Calculated properties

LDA on r2SCAN geometries gives the γ-line for a rigid shift of 1/2[1-10] on the (111) plane of cubic aluminium arsenide [F-43m] (shuffle-type slip, both in-plane axes elongated by 2%) (remark: not checked against measurements) an unstable stacking-fault energy, also relaxed sideways of 1011 mJ/m².

LDA on r2SCAN geometries predicts that the γ-line for a rigid shift of 1/6[11-2] on the (111) plane of cubic carborundum [F-43m] (twinning-type slip in the glide set, adjacent to an intrinsic stacking fault) (remark: not checked against measurements) has an unstable stacking-fault energy with the perfect crystal as zero, atoms relaxed only normal to the slip plane of 2994 mJ/m² and a γ at the end point of the slip curve, zero at the perfect crystal, atoms relaxed only perpendicular to the slip plane of -22.6 mJ/m².